crystal, space group, system, functional, remark, static dielectric constant κ, experiment
HgO, P3221, -, PBE+D3(BJ), doubtful, 12, "HgO (red, Pnma): static permittivity = 12.6 (298 K, at 100 kHz)"
Zr3Si3N8, R3, -, PBEsol, -, 21, -
matlockite-type SrFBr, -, -, PBE, -, 10, -
WMoS4, P-6m2, +1% uniaxial strain along [1-100], PBE+D3(BJ), -, 12, -
zinc-blende MgTe, -, -, PBEsol, -, 8, "MgTe (β, wurtzite, P63mc): static permittivity = 6.1"
TiSiO4, F-43m, -, PBE, -, 5, "Ti0.5Si0.5O2 (alloy): static permittivity = 23 (sol-gel film calcined at 600 C, 0.5 kHz to 13 MHz, approximate)"
B3 BeSe, -, [111] axis strained uniaxially by -1.2%, PBEsol, -, 8, -
Mg2Cd2SeTe3, Fmm2, -, PBEsol, -, 9, -
LuAlO3, R3c, +0.8% isotropic strain within the (0001) plane, PBEsol, -, 21, "LuAlO3 (orthorhombic, Pnma): static permittivity = 12 (film, accumulation capacitance)"
WMoS2Se2, Cm, "[010], [001] shear strain component = +3.6%", r2SCAN+D3(BJ), -, 12, -
Al2S3, R-3c, -1.5% isotropic strain within the (0001) plane, PBE, -, 15, -
Na2MoO4, Fd-3m, +0.5% uniaxial strain along [001], r2SCAN, -, 6, "unstrained Na2MoO4 (α, Fd-3m): static permittivity = 4.1 (ceramic, at 13.394 GHz, sintered at 660 °C)"